Computed values

As measured, unstrained SiC (2H, P63mc) has a band gap of 3.2 eV. 2H-SiC (P6$_3$mc, #186) (ε = -2.25% along [11-20], all other strain components zero) was studied in GW (G0W0 from PBEsol), where its theoretical band gap equals 2.90 eV.
In the lab, AgGaS2 (I-42d) shows a band gap of 2.64 eV (300 K, direct, absorption). chalcopyrite AgGaS2 (I-42d) was studied in DFT (PBEsol), where its theoretical band gap equals 0.73 eV.
Measurements on CaTa2O6 (phase not stated) find a band gap of 4.0 eV. CaTa$_2$O$_6$ (Fm-3m, #225) was studied in DFT-LDA, where its theoretical band gap equals 1.99 eV.
Within HSE06@PBE, SnGe$_2$O$_6$ (C222, #21) is found to have a theoretical band gap of 4.56 eV.
CrGaF$_5$ (Immm, #71) was studied in RPBE, where its theoretical band gap equals 0.00 eV.
La2SnN2S2 (P-6m2) (at 2 GPa) was studied in HSE06 hybrid DFT (remark: doubtful: the step to a band edge, which was taken from another method's bands, may not hold here), where its theoretical band gap equals 0.00 eV.
HgZnS$_2$ (P3m1, #156) (+1.6% biaxial (0001) strain at constant perpendicular cell length) was studied in PBE0@PBE, where its theoretical band gap equals 1.93 eV.
Within LAK, Sc$_2$BN$_3$ (P3m1, #156) is found to have a theoretical band gap of 1.96 eV.
Within HSE06 hybrid DFT, LaScTa2O8 (Cm, no. 8) is found to have a theoretical band gap of 4.98 eV.
Within PW91, Mg$_8$S$_7$Se (P3m1, #156) is found to have a theoretical band gap of 2.67 eV.
cubic PbTiO$_3$ (Pm-3m, #221) was studied in HSE03, where its theoretical band gap equals 2.48 eV.
CrAl$_2$B$_2$ (Imm2, #44) was studied in PBE+rVV10L, where its theoretical band gap equals 0.00 eV.